Simulation summary

crystal  symmetry  method  remark  result
AsTeS  C2/m  PET-OMAD-S (machine-learned potential)  doubtful: it relaxed to a cell whose proportions differ from the given one's by over 8%  Hill shear modulus 6.83 GPa; Hill Young's modulus E_H 18.76 GPa; Hill-averaged Poisson ratio 0.372; longitudinal wave speed c_L in a polycrystal 2.542 km s⁻¹; S-wave velocity of the polycrystalline material 1.146 km s⁻¹; Debye temperature derived from elastic moduli 131.7 K
Zn₂ScNO₂  Cmc2₁  PBEsol  doubtful  hole eff. mass (directional harmonic avg.) 1.802 m₀
Cd₃MgSe₃Te  P3m1  M05  -  calculated energy gap 2.6 eV
YNi3Ga2  Cmmm  PBEsol  -  min. optical phonon freq. at Γ (imag. as negative) 93.05 1/cm; electron-phonon coupling constant λ 0.382; conduction-electron mean free path at 300 K 5.826 nm